HSE06 predicts that the Fe$_\text{Pt}$ defect (site 1 of 4) in CoPt$_4$Ni$_3$Si$_8$ in Pm (on 1 of 8 sublattice sites) has a mean density of states in a window of roughly ±0.4 eV centred on E$_F$ of 0.195 states/eV per atom.